1. ring-opening step cyclo[C(C)CCHC(CC)CHCH]* -> CCHC(CC)CHCHCC* on the Ru(0001) surface: optB88-vdW//rev-vdW-DF2 (remark: the same calculation in rev-vdW-DF2 missed its lab check) barrier height from the adsorbed reactant to the transition state 0.95 eV
2. CH$_{3}$CHCHC* → CH$_{2}$CHCHC* + H* on Mo(110): RPBE//rev-vdW-DF2 barrier height from the adsorbed reactant to the transition state 0.56 eV
3. elementary step Rh(cyclo[CCHCHCHCH])(ads) → Rh(ads) + cyclo[CCHCHCHCH](ads) on the Rh(111) surface: r²SCAN+rVV10//rev-vdW-DF2 (remark: the same calculation in rev-vdW-DF2 missed its lab check; the slab's lower magnetic state isn't used) barrier height from the adsorbed reactant to the transition state 1.01 eV
4. W(CH$_{3}$)Br* → WBr* + CH$_{3}$* on W(110): optB88-vdW//rev-vdW-DF2 (remark: the same calculation in rev-vdW-DF2 missed its lab check) barrier height from the adsorbed reactant to the transition state 0.89 eV
5. reaction Ti(N(CH3)2)Cl* → TiCl* + N(CH3)2* on Si-terminated C54-TiSi2(111): r²SCAN+rVV10//rev-vdW-DF2 (remark: the same calculation in rev-vdW-DF2 missed its lab check) barrier height from the adsorbed reactant to the transition state 0.20 eV
6. the reaction SiF(CH3)2* → Si(CH3)2* + F* on Ir(111): rev-vdW-DF2 (remark: this method missed its lab check) barrier height from the adsorbed reactant to the transition state 1.26 eV
7. elementary step *SiH$_{3}$Cl → *SiH$_{2}$Cl + *H on tetragonal-phase MoSi$_{2}$(110) with mixed Mo/Si termination: rev-vdW-DF2 (remark: this method missed its lab check; it probably has a faster way to split) barrier height from the adsorbed reactant to the transition state 0.18 eV, transition-state energy referenced to the vapour-phase reactant -1.43 eV